We ran B3LYP on BiInCs2I6 (space group R3) (+1.5% shear strain between [1-100] and [0001]) (remark: doubtful: the cells may differ in a second way, such as a distortion that only some of them made, so their differences needn't come from the stated change) and found that its calculated bandgap energy is 1.25 eV.